Simulation summary

hexagonal CuGaS2 (space group P63/mmc) by SevenNet-l3i5 (machine-learned potential) => C44 4.51 GPa, VRH Poisson's ratio 0.381
ZrTa2SiC2 (space group P63mc) by MACE-MPA-0 (machine-learned potential) => C44 159.7 GPa, VRH Poisson's ratio 0.266, aggregate compressional wave velocity V_P 6.229 km s⁻¹, transverse sound velocity v_t of the polycrystalline aggregate 3.519 km s⁻¹, Debye temperature (elastic) 490.8 K
ZrAgSn (space group P63mc) by MACE-MPA-0 (machine-learned potential) => C44 62.69 GPa, VRH Poisson's ratio 0.275, aggregate compressional wave velocity V_P 4.233 km s⁻¹, transverse sound velocity v_t of the polycrystalline aggregate 2.357 km s⁻¹, Debye temperature (elastic) 281.6 K
tetragonal TaAuPtNi (space group I-4m2) by PET-OMat-S (machine-learned potential) => C44 84.12 GPa, VRH Poisson's ratio 0.387, aggregate compressional wave velocity V_P 4.120 km s⁻¹, transverse sound velocity v_t of the polycrystalline aggregate 1.768 km s⁻¹, Debye temperature (elastic) 239.8 K
KInO2 (space group P63/mmc) by PET-OMAD-S (machine-learned potential) => C44 36.46 GPa, VRH Poisson's ratio 0.277, aggregate compressional wave velocity V_P 5.386 km s⁻¹, transverse sound velocity v_t of the polycrystalline aggregate 2.989 km s⁻¹, Debye temperature (elastic) 407.5 K
tetragonal Ti2Ni2GeSi (space group P4mm) by MACE-MPA-0 (machine-learned potential) => C44 70.41 GPa, VRH Poisson's ratio 0.315, aggregate compressional wave velocity V_P 6.232 km s⁻¹, transverse sound velocity v_t of the polycrystalline aggregate 3.240 km s⁻¹, Debye temperature (elastic) 449.9 K
rhombohedral HgZn3STe3 (space group R3m) by Stillinger-Weber (force field) => C44 20.37 GPa, VRH Poisson's ratio 0.345, aggregate compressional wave velocity V_P 3.864 km s⁻¹, transverse sound velocity v_t of the polycrystalline aggregate 1.881 km s⁻¹, Debye temperature (elastic) 209.4 K
tetragonal BaRh2GeP (space group I4mm) by PET-OMAD-S (machine-learned potential) => C44 36.63 GPa, VRH Poisson's ratio 0.282, aggregate compressional wave velocity V_P 4.184 km s⁻¹, transverse sound velocity v_t of the polycrystalline aggregate 2.304 km s⁻¹, Debye temperature (elastic) 281.3 K
tetragonal Pb3ZnS4 (space group P4/mmm) by DFT (PBEsol) => C44 12.92 GPa, VRH Poisson's ratio 0.295, aggregate compressional wave velocity V_P 3.549 km s⁻¹, transverse sound velocity v_t of the polycrystalline aggregate 1.912 km s⁻¹, Debye temperature (elastic) 221.0 K
trigonal RbLiTeBr6 (space group P312) by PET-MAD-S 1.6 (machine-learned potential) => C44 5.54 GPa, VRH Poisson's ratio 0.303, aggregate compressional wave velocity V_P 2.296 km s⁻¹, transverse sound velocity v_t of the polycrystalline aggregate 1.222 km s⁻¹, Debye temperature (elastic) 122.0 K
Ti2PdN (space group P63/mmc) by PET-MAD-S 1.6 (machine-learned potential) => C44 49.04 GPa, VRH Poisson's ratio 0.328, aggregate compressional wave velocity V_P 6.343 km s⁻¹, transverse sound velocity v_t of the polycrystalline aggregate 3.210 km s⁻¹, Debye temperature (elastic) 460.0 K
tetragonal HgZrPd (space group P4/nmm) by SevenNet-l3i5 (machine-learned potential) => C44 15.09 GPa, VRH Poisson's ratio 0.376, aggregate compressional wave velocity V_P 2.931 km s⁻¹, transverse sound velocity v_t of the polycrystalline aggregate 1.309 km s⁻¹, Debye temperature (elastic) 160.2 K